Q: What does r2SCAN+rVV10 give for a free-standing (101) slab of polar orthorhombic (Pca21) ZrO2 with 8 cation layers (polar axis c, with 1 × (O replaced by N on the positive face and O replaced by F on the negative face) per 37 Å² cell) (remark: not checked against measurements)?
A: The effective coordination number in cation layer 7 (counted from the polarization's positive face) is 6.5 and the effective coordination number in cation layer 8 (counted from the polarization's positive face) is 5.1.

Q: What does rev-vdW-DF2//r2SCAN+rVV10 give for acetylacetone (enol) adsorbed on bare α-MoO3(010) (coverage 0.77 per nm², intact)?
A: The adsorption energy (negative if bound) is -0.33 eV.

Q: What does PBEsol on HSE06 geometries give for an interstitial Ru atom in baddeleyite-type hafnium oxide (charge +2, spin 1, about Ci symmetry, nucleus: Hf with 7 O at 2.03 to 2.23 Å, 3.8 Å from the atom with the most spin, mean of 2 alike) (remark: the ground state is unsure)?
A: The net spin on the atom (in its Voronoi cell) is 0.005 electrons.

Task: estimate the GGA-PBEsol result for the band of the bend of NH bonded to three Al (the 3rd highest in wavenumber of 3 such; 2 modes per cell) at the reacting site after the step N-H* + HfCl4 → N-HfCl3* + HCl on saturated AlN(10-10) with one Al–NH2 bond per topmost Al and one N–H bond per topmost N (0.9 nm² cell) (remark: not checked against measurements; the product may have lower forms; rough, from few k-points).
Answer: infrared intensity (per cell, summed over both in-plane directions) 360 km/mol

Q: What does BEEF-vdW on rev-vdW-DF2 geometries give for an ordered monolayer of the phosphonic acid C4H11O3P (R-PO(OH)2 → RPO3* + H2, R = butyl) on adsorbate-free Co(0001) surface (remark: this kind of calculation missed its lab check)?
A: The packing density with the lowest energy per molecule (out of 3.17, 3.81 and 4.76) is 4.76 molecules/nm².

Q: What does RPBE//rev-vdW-DF2 give for the Ru(C2H5)(CO)2/Ru(10-15) adsorption system (remark: the same calculation in rev-vdW-DF2 missed its lab check)?
A: The formation energy (against Ru(s), CH4(g), H2O(g) and H2(g)) is 4.31 eV.

Task: estimate the harmonic transition-state theory on rev-vdW-DF2 result for the reaction TaH3(cyclo[CCHCHCHCH])(Cp)* → TaH3(Cp)* + cyclo[CCHCHCHCH]* on Si-terminated TaSi2(10-12) (remark: this method missed its lab check on barriers; the barrier may be too low, as DFT didn't follow the whole path).
Answer: log10 of the forward rate constant in s⁻¹ (200 °C) 6.5, log10 of the forward rate constant in s⁻¹ (300 °C) 7.7 and log10 of the forward rate constant in s⁻¹ (400 °C) 8.5

Q: What does r2SCAN+rVV10 give for vanadium on W's site in free-standing monolayer 2H-WS2 (remark: a lower bound, as the guest's own compounds aren't counted; not checked against measurements)?
A: The formation energy when neutral (W-rich, with V from bcc V) is -0.05 eV and the formation energy when neutral (S-rich, with V from bcc V) is -2.60 eV.